Within DFT-PBEsol, trigonal indium gallium phosphide (InGaP₂) (space group P3m1, trigonal) (+2.4% biaxial strain parallel to (0001)) is found to have a lowest optical phonon at the zone centre (negative if imaginary) of 60.16 cm⁻¹.
Within optB86b-vdW, tetragonal scandium aluminum nitride (Sc₂AlN₃) (space group I4/mmm, tetragonal) is found to have a lowest optical phonon at the zone centre (negative if imaginary) of 116.7 cm⁻¹.